According to PBE, TaBiBa<sub>2</sub>O<sub>6</sub> (space group Pmm2) (remark: doubtful) has a hole effective mass m<sub>h</sub>* harmonically averaged over directions of 1.019 m_0. At the WC level, Cu<sub>3</sub>TeS<sub>3</sub>Cl (space group R3m) (+4.5% shear strain between [1-100] and [11-20]) shows a hole effective mass m<sub>h</sub>* harmonically averaged over directions of 0.815 m_0. According to r2SCAN+rVV10, TaBiSr<sub>2</sub>O<sub>6</sub> (space group Amm2) has a hole effective mass m<sub>h</sub>* harmonically averaged over directions of 1.443 m_0. At the r2SCAN+D3(BJ) level, MgSn<sub>5</sub>O<sub>6</sub> (space group P4mm) (+2.25% biaxial strain in the (001) plane, other dimensions held) shows a hole effective mass m<sub>h</sub>* harmonically averaged over directions of 1.467 m_0, a strain energy per atom of 9.796 meV/atom and a direction-averaged in-plane stress σ<sub>ip</sub> (positive for tension) of 4.073 GPa.